Calculated properties

OH-terminated α-cristobalite SiO2(101) with 4.9 single Si-OH groups per nm², band of the bend of CH bonded to two C and Mg (mixed with the C-C stretch of CH bonded to two C and Mg; the highest in wavenumber of 4 such; 2 modes per cell) at the reacting site after the step O-SiMe3* + MgCp2 → O-Mg(C5H5)* + Si(C5H5)Me3 (earlier: SiMe3(NMe2) binds at O-H and loses NMe2 as HNMe2), cell covering 1.6 square nanometres / r2SCAN+rVV10 (remark: such values missed their lab check in r2SCAN+rVV10; the product may have lower forms) / harmonic wavenumber of the band's lowest mode 1069 cm-1 / harmonic wavenumber of the band's highest mode 1075 cm-1